Calculated properties

Formula	Space group	System	Method	Remark	Atomic volume [Å^3/atom]
tetragonal Ti₈Ni	I4/mmm	-	r²SCAN+rVV10	-	16
rhombohedral ScCsSe₂	R-3m	-	SCAN+rVV10	-	29
monoclinic ordered In₀.₆₂₅Ga₀.₃₇₅N	C2/m	-	DFT-PBEsol	-	11
monoclinic Ru₆Cu₂IrCo₆	Cm	uniaxial strain ε = +0.8% along [001]	DFT-r2SCAN	not the ground state	13